Simulation summary

transition state in the aqueous cleavage of the Si-O bond of Si(C2H5)(CH3)2-OSiH3 (a cluster model of a silylated oxide or low-k film) by HF with H3O⁺, 3 further explicit waters, etchant at 1 mol/L, its parts already together, direct path with no adduct; at this point: Si-F forms, Si-O breaks and 3 H transfers | B3LYP-D4/C-PCM | Si-O distance (bond to the leaving group) 1.911 Å | magnitude of the imaginary frequency 254 cm-1 | Si-F distance (forming bond) 2.199 Å | angle between the forming bond and the bond to the leaving group 179 degrees
the first transition state in the aqueous cleavage of the Si-O bond of Si(CH=CH2)(CH3)2-OSiH3 (a cluster model of a silylated oxide or low-k film) by HF2⁻, 3 further explicit waters, etchant at 1 mol/L, associative path; at this point: Si-F forms and 2 H transfers | B3LYP-D4/C-PCM | Si-O distance (bond to the leaving group) 1.772 Å | magnitude of the imaginary frequency 100 cm-1 | Si-F distance (forming bond) 2.181 Å | angle between the forming bond and the bond to the leaving group 177 degrees
first transition state in the aqueous cleavage of the Si-O bond of Si(OH)2-O in the ring Si(OH)2O(SiH2O)2 (a cluster model of strained SiO2) by HF2⁻ with NH4⁺, 3 further explicit waters, etchant at 1 mol/L, its parts already together, associative path; at this point: Si-F forms and H transfer | B3LYP-D4/C-PCM | Si-O distance (bond to the leaving group) 1.647 Å | magnitude of the imaginary frequency 157 cm-1 | Si-F distance (forming bond) 2.221 Å | angle between the forming bond and the bond to the leaving group 83 degrees
second transition state in the aqueous cleavage of the Si-O bond of SiF2-O in the ring SiF2O(SiH2O) (a cluster model of strained SiO2) by water (helped by H3PO4), 3 further explicit waters, etchant at 1 mol/L, associative path; at this point: Si-O breaks and 2 H transfers | B3LYP-D4/C-PCM | Si-O distance (bond to the leaving group) 1.845 Å | magnitude of the imaginary frequency 618 cm-1
first intermediate in the aqueous cleavage of the Si-O bond of Si(CF3)(OH)2-OSiH3 (a cluster model of a low-k film or a silane's monolayer) by acid hydrolysis with H3O⁺, 3 further explicit waters, etchant at 1 mol/L, associative path; at this point: adduct | B3LYP-D4/C-PCM | Si-O distance (bond to the leaving group) 1.628 Å
intermediate in the aqueous cleavage of the Si-O bond of Si(OH)3-OAs(OH)2 (a cluster model of arsenic-doped oxide) by HO2⁻ (keeping its O-O bond), 3 further explicit waters, etchant at 1 mol/L, associative path; at this point: adduct | B3LYP-D4/C-PCM | Si-O distance (bond to the leaving group) 1.696 Å
the second transition state in the aqueous cleavage of the Si-O bond of Si-OH at a bridgehead of the cage Si(OSiH2O)3SiH (a cluster model of SiO2) by H3PO4, 3 further explicit waters, etchant at 1 mol/L, associative path; at this point: H transfer | B3LYP-D4/C-PCM | Si-O distance (bond to the leaving group) 1.696 Å | magnitude of the imaginary frequency 493 cm-1
an intermediate of the gas-phase reaction Hf(CH3O)(MeCp)2(CH3) + SiH(NH2)3 → HfH(MeCp)2(CH3) + Si(NH2)3(OCH3), singlet, with both the old and the new bonds; second reactant: a molecular model of a hydride on nitride; surface modeled: silicon nitride | ωB97X-D3(BJ) | Si-O distance (bond that the reaction forms) 1.88 Å | Si-O Mayer bond order (bond that the reaction forms) 0.53
TS2 (Si–O hydrolysis by H2O, SiO2 model cluster Si(OSiH3)(OH)2-OH, aqueous phase), 3 further explicit waters, in pure water, associative path; at this point: 2 H transfers | B3LYP-D4/C-PCM | Si-O distance (bond to the leaving group) 1.700 Å | magnitude of the imaginary frequency 658 cm-1
first transition state in the aqueous cleavage of the Si-O bond of Si(OH)2-O in the ring Si(OH)2O(SiH2O) (a cluster model of strained SiO2) by OH⁻ with N(CH3)4⁺, 3 further explicit waters, etchant at 1 mol/L, its parts already together, associative path; at this point: Si-O forms and 2 H transfers | B3LYP-D4/C-PCM | Si-O distance (bond to the leaving group) 1.827 Å | magnitude of the imaginary frequency 904 cm-1 | Si-O distance (forming bond) 1.918 Å | angle between the forming bond and the bond to the leaving group 169 degrees
the second intermediate in the aqueous cleavage of the Si-O bond of Si(OSiH3)F2-OSiH3 (a cluster model of SiO2) by HF2⁻, no further explicit waters, etchant at 1 mol/L, associative path; at this point: adduct | B3LYP-D4/C-PCM | Si-O distance (bond to the leaving group) 1.724 Å
third intermediate in the aqueous cleavage of the Si-O bond of SiF3-OHf(OH)3 (a cluster model of a silicate of Hf) by F⁻, 3 further explicit waters, etchant at 1 mol/L, associative path; at this point: adduct | B3LYP-D4/C-PCM | Si-O distance (bond to the leaving group) 1.848 Å